Calculated properties

Q: What does DFT-r2SCAN give for Ta2BiCsO7 (space group Amm2, orthorhombic)?
A: The density is 7.72 g/cm³, the formation energy with respect to competing phases is 35 meV/atom and the E_coh per atom is 6.12 eV atom⁻¹.

Task: estimate the DFT-r2SCAN result for Ti2N (space group P-31m).
Answer: density 4.99 g/cm³, E_coh per atom 6.11 eV atom⁻¹ and electronic density of states at the Fermi level N(EF) 0.70 per eV per atom
In experiments on Ti2N (P42/mnm), the density is 4.913 g/cm³ (X-ray density).

Task: estimate the r2SCAN+rVV10 result for Hf2NiTe2 (space group P-3m1, trigonal).
Answer: density 8.98 g/cm³, E_coh per atom 5.13 eV atom⁻¹ and electronic density of states at the Fermi level N(EF) 0.833 per eV per atom

Task: estimate the DFT-r2SCAN result for Na2Au (space group P63/mcm) (no spin).
Answer: density 6.27 g/cm³, E_coh per atom 2.06 eV atom⁻¹ and electronic density of states at the Fermi level N(EF) 0.302 per eV per atom

Q: What does r2SCAN+U give for Ac2NiFeO6 (space group Fm-3m)?
A: The density is 9.01 g/cm³, the formation energy with respect to competing phases is 6 meV/atom and the electronic density of states at the Fermi level N(EF) is 0.10 per eV per atom.

Q: What does DFT-r2SCAN give for InAlSb2 (space group R3m)?
A: The density is 4.97 g/cm³, the formation energy with respect to competing phases is 17 meV/atom and the E_coh per atom is 3.01 eV atom⁻¹.

Q: What does DFT-r2SCAN give for AuPt2Er (space group P4/mmm, tetragonal)?
A: The density is 17.97 g/cm³, the formation energy with respect to competing phases is 9 meV/atom and the electronic density of states at the Fermi level N(EF) is 0.19 per eV per atom.

Q: What does DFT-PBE give for potassium tetrafluoromanganate(III) (space group R-3, rhombohedral)?
A: The density is 2.87 g/cm³ and the E_coh per atom is 4.19 eV atom⁻¹.